Computed values

[r²SCAN+U] Al₃CrO₆ (space group R3, #146) (remark: without LO-TO splitting): highest zone-center phonon frequency = 741 cm⁻¹